Co_Ru at the Σ5 (210)[001] STGB of CsCl-type RuAl, substituting on the most open Ru site, one solute atom per 1.19 nm² / DFT-r2SCAN (remark: not checked against measurements) / segregation energy from a substitutional site in bulk RuAl (negative if bound): -0.27 eV
W on an Al site at the metastable structure of the coincident-site interface of RuAl(110) with α-quartz SiO₂(0001) (O termination), substituting for Al 2.8 Å from the interface plane, one solute atom per 1.26 nm², matched at 10:6 surface cells, rotated by 0°, SiO2 strained by 1.1% and -1% / DFT-r2SCAN (remark: not checked against measurements; an idealized interface, with no sites tried inside the SiO2; the partner has distorted; the clean interface may be only metastable; may not be fully relaxed; the host has moments that may be an artifact; the interface was relaxed in a higher electronic state) / segregation energy from a substitutional site in bulk RuAl (negative if bound): 0.74 eV
Si substituting for Ru at the coincidence interface of RuAl(110) with Si-terminated 3C-SiC(111), substituting for Ru 3.2 Å from the interface plane, one solute atom per 1.64 nm², matched at 13:20 surface cells, rotated by 16.1°, SiC strained by 0.8% and -1.3% / DFT-r2SCAN (remark: not checked against measurements; an idealized interface, with no sites tried inside the SiC; the host has moments that may be an artifact) / segregation energy from a substitutional site in bulk RuAl (negative if bound): -0.32 eV
atom of phosphorus replacing ruthenium at the coincidence interface joining the (110) face of RuAl to the (0001) face of titanium, substituting for Ru 1.0 Å from the interface plane, one solute atom per 1.26 nm², matched at 10:18 surface cells, rotated by 5.3°, Ti strained by -2.2% and -4.2% / DFT-r2SCAN (remark: not checked against measurements; an idealized interface, with no sites tried inside the Ti) / segregation energy from a substitutional site in bulk RuAl (negative if bound): -0.30 eV
Mn substituting for Al at the coincidence interface of RuAl(110) with Ta-terminated WC-type TaN(0001), substituting on the most compressed Al site, one solute atom per 1.51 nm², matched at 6:10 surface cells, rotated by 24.7°, TaN strained by 1.6% and -0.5% / DFT-r2SCAN (remark: not checked against measurements; an idealized interface, with no sites tried inside the TaN) / segregation energy from a substitutional site in bulk RuAl (negative if bound): 0.04 eV